Task: estimate the r²SCAN result for the Rh₄PtGa₅(1 1 0) surface (No. 123) (4.1 Å thick).
Answer: mean distance to the nearest neighbour 2.598 Å, distance between the film's outermost nuclei 2.276 Å and shortest distance between two atoms 2.581 Å